DFT results

According to r²SCAN, Mg15PtHf8O32 (P1, triclinic) has a formation enthalpy of -3.12 eV/atom.
At the r²SCAN level, CaTiN2 (P4/nmm, tetragonal) shows a crystal density of 3.58 g/cm3, a ΔE vs. competing phases of -91 meV atom⁻¹ and a cohesive energy per atom of 5.72 eV/atom.
At the r2SCAN+U with 0 eV on V level, Ca2VO3 (P-3m1, trigonal) (element: O, u: V 0) shows a surface V_O formation energy of 6.02 eV.
According to r²SCAN, Fe3Co4 (I4/mmm, tetragonal) has a crystal density of 8.45 g/cm3, a ΔE vs. competing phases of -1 meV atom⁻¹, a cohesive energy per atom of 4.89 eV/atom and a Fermi-level density of states of 0.37 per eV per atom.
According to r²SCAN, Ba8InRh7F40(11-2) surface (P-1, triclinic) has a surface energy per unit area of 0.68 J m-2.
According to r²SCAN, the (103) surface of MnNiAl2 (I4/mmm) has a surface energy per unit area of 1.72 J m-2.
According to r²SCAN, Hg3In2S6 (R3, rhombohedral) has a total magnetic moment per atom of 0.00 μB per atom.
At the r2SCAN+rVV10 level, CuMg2InS4 (I-42m, tetragonal) shows an elongation of the Wulff shape of 1.09, a flatness of the Wulff construction of 1, an area fraction of the dominant facet family in the Wulff shape of 51 %, an area-averaged γ of the equilibrium crystal shape (ECS) of 0.75 J m-2, an energy of formation for a particle 5 nanometres in size of -0.991 eV/atom and a sphericity of the Wulff shape of 0.925.